Calculated properties

Te2Se [P63mc], +1.5% [0001] uniaxial strain by r2SCAN+rVV10 (remark: doubtful) → harmonic average of the effective mass of holes over crystal directions 0.318 m0
Ta7NbC4 [Pm] by HSEsol → density of states within about 0.4 eV of the Fermi energy 0.172 states/eV per atom
SnZrMoS6 [P3m1] by r2SCAN+rVV10 → density of states within about 0.2 eV of the Fermi energy 0.212 states/eV per atom
Hf2MnRu3 [R-3m] by GGA-PBEsol → calculated VBM–CBM gap 0.00 eV
ordered In0.5Al0.5Sb [P3m1] by GGA-PBEsol → calculated VBM–CBM gap 0.41 eV
ZrP12 [Fm-3m] by r2SCAN+rVV10+SOC → density of states within about 0.4 eV of the Fermi energy 0.788 states/eV per atom
fluorite-type MgH2 by HSE06 → density of states within about 0.2 eV of the Fermi energy 0.043 states/eV per atom
Gd4BiSbN4 [P4/mmm], at the lattice parameters of Gd4BiSbO4 by MACE-MPA-0 (machine-learned potential) → C44 21.66 GPa, isotropic Poisson ratio (VRH) 0.394, longitudinal sound velocity v_l (polycrystalline) 2.985 km/s, speed of sound (shear waves, polycrystal) 1.250 km/s, Θ_D (elastic) 153.1 K